cubic FeIrSn (F-43m, No. 216) by DFT (r2SCAN) → net magnetization 1.00 μ_B/atom
Cu2SiO3 (P-42m) by hybrid DFT (HSE06) → net magnetization 0.00 μ_B/atom
monoclinic Li4MgGe2Se7 (Cc, No. 9) by DFT (r2SCAN) → net magnetization 0.00 μ_B/atom
rhombohedral Ca2PbZrO6 (R-3, No. 148) by DFT (r2SCAN) → net magnetization 0.00 μ_B/atom
monoclinic BaPa2O6 (C2/m, No. 12) by DFT (r2SCAN) → net magnetization 0.00 μ_B/atom
Mn3Nb7O14 (Cmcm) by DFT (r2SCAN) (remark: the magnetic order is undecided) → net magnetization 0.00 μ_B/atom
tetragonal Y6ThIr6 (I4mm, No. 107) by DFT (r2SCAN) (remark: the magnetic order is undecided) → net magnetization 0.01 μ_B/atom
trigonal ScRh3Au2 (P-3m1, No. 164) by DFT (r2SCAN) → net magnetization 0.00 μ_B/atom
cubic Mn31ReN32 (Pm-3m, No. 221) by DFT (r2SCAN) → net magnetization 0.03 μ_B/atom
orthorhombic RhPt2 (Cmcm, No. 63) by r²SCAN+rVV10 (remark: the magnetic order is undecided) → net magnetization 0.49 μ_B/atom
monoclinic LuCuSe2 (C2/m, No. 12) by DFT (r2SCAN) → net magnetization 0.00 μ_B/atom
Mg3WO6 (Pa-3) by DFT (r2SCAN) → net magnetization 0.00 μ_B/atom